{"formula": "triclinic Li2C2N2SeS", "sg": "P1, triclinic", "case": "P1 order with 56% unlike pairs", "xc": "r²SCAN+SOC", "remark": "doubtful: it includes the strain energy of another functional's geometry", "formation energy from the elements [eV per atom]": -0.39}
{"formula": "monoclinic GaSc4SeS2", "sg": "P2/m, monoclinic", "xc": "DFT-PBEsol", "lowest optical-branch frequency at the BZ center (negative for an imaginary mode) [cm-1]": 109.5}
{"formula": "orthorhombic Zn4Cd4Se7Te", "sg": "Pmm2, orthorhombic", "xc": "Stillinger-Weber (force field)", "Hill shear modulus [GPa]": 29.50, "Young's modulus E in the Hill approximation [GPa]": 76.03, "ν_H": 0.289, "isotropic aggregate V_P [km/s]": 4.215, "S-wave velocity of the polycrystalline material [km/s]": 2.298, "Debye temperature from elastic constants [K]": 258.1}
{"formula": "cubic MnNaCsH6", "sg": "F-43m, cubic", "xc": "DFT-PBEsol", "atomic volume [A^3/atom]": 15.8}